Calculated properties

At the r²SCAN+rVV10 level, CsFeS2 in Immm, No. 71 (+0.5% uniaxial deformation along [010]) shows a net moment of 0.00 μB per atom. According to PBE0, spinel Ni2GeO4 (FM) has a net moment of 0.57 μB per atom.